Calculations on the ErSi/ZnSe(110) contact with r²SCAN yield an interface energy of -1.11 J/m². With r²SCAN, we obtain for the C₄₉-TiSi₂/O-terminated diamond(110) contact an interface energy of -2.80 J/m². With r²SCAN, we obtain for the Au₃In/4H-SiC(0001̄) contact an interface energy of 1.39 J/m². With r²SCAN, we obtain for the Zr₃Cu₄Si₂/AlN(0001̄) contact an interface energy of 1.75 J/m². With r²SCAN, we obtain for the Pd₅In₃/ZnO(0001̄) contact an interface energy of 1.26 J/m². Calculations on the ScP/AlN(0001) contact with r²SCAN yield an interface energy of 2.05 J/m². With r²SCAN, we obtain for the Pt₃Pb/β-Ga₂O₃(2̄01) contact an interface energy of 0.93 J/m². With r²SCAN, we obtain for the TaRh₃/AlN(0001) contact an interface energy of 2.39 J/m². With r²SCAN, we obtain for the NbC/diamond(110) contact an interface energy of 4.48 J/m². Calculations on the ZrVSi/Si(100) contact with r²SCAN yield an interface energy of 0.35 J/m². With r²SCAN, we obtain for the TiGa₃/Si(110) contact an interface energy of 1.06 J/m². With r²SCAN, we obtain for HfZn2 on 6H-SiC(0001) an interface energy of 0.82 J/m². With r²SCAN, we obtain for Pt on ZnO(0001) an interface energy of 1.40 J/m². With r²SCAN, we obtain for the Ti₃Ga/ZnTe(001) contact an interface energy of 0.42 J/m². Calculations on the Er/AlAs(001) contact with r²SCAN yield an interface energy of -2.81 J/m². With r²SCAN, we obtain for Nb3Ga2 on Si(111) an interface energy of 0.44 J/m². With r²SCAN, we obtain for C49-TiSi2 on Si(001), with segregated Zn an interface energy of 1.58 J/m². Calculations on the TiP/4H-SiC(0001̄) contact with r²SCAN yield an interface energy of 2.25 J/m². With r²SCAN, we obtain for V2B3 on SiGe(110) an interface energy of 1.52 J/m². With r²SCAN, we obtain for the ZrCr₂/diamond(100) contact an interface energy of 2.89 J/m². With r²SCAN, we obtain for the Er₅Si₃/c-BN(110) contact an interface energy of 2.63 J/m². With r²SCAN, we obtain for RhGa on InGaP2(001) an interface energy of 0.72 J/m². Calculations on the Ni₂P/β-Ga₂O₃(100) contact with r²SCAN yield an interface energy of 1.35 J/m². With r²SCAN, we obtain for Tb on ZnTe(110) an interface energy of -2.33 J/m².